DFT results

potassium rhodizonate (C3KO3) by HSE06 + SOC => a-axis electrical conductivity per relaxation time σ/τ of the undoped material at 900 K 0.00010 ×10¹⁸ per Ω m s, relaxation-time-normalized electrical conductivity of the undoped crystal parallel to the b axis at 900 K 9.2e-05 ×10¹⁸ per Ω m s, intrinsic electrical conductivity in the c direction divided by the relaxation time at 900 K 0.00013 ×10¹⁸ per Ω m s